Task: estimate the r²SCAN+rVV10 result for the reaction O-H* + SiH(NMe2)3 → O-SiH(NMe2)2* + HNMe2 (SiH(NMe2)3 = tris(dimethylamino)silane) on amorphous SiO2 surface with an OH density of 4.1 nm⁻² (surface cell area 1.45 nm²) (remark: this method missed its lab check on barriers; one patch of a glass that a learned potential made; the slab has a lower form).
Answer: ΔE‡ (from the adsorbed state) 0.61 eV and energy of the transition state with respect to the separated reactants -0.66 eV

Task: estimate the rev-vdW-DF2//r²SCAN+rVV10 result for the reaction BH3(g) → BH2* + H* (dissociative adsorption) at the two atoms of one dimer (bare Si and bare Si) on clean dimer-reconstructed Si(001)-2×1, four dimers per supercell (1.18 nm² supercell) (remark: r2SCAN+rVV10 missed its lab check on barriers).
Answer: transition-state energy relative to the adsorbed state 0.06 eV, E_TS − E(separated reactants) -1.89 eV and activation energy of the reverse reaction 0.04 eV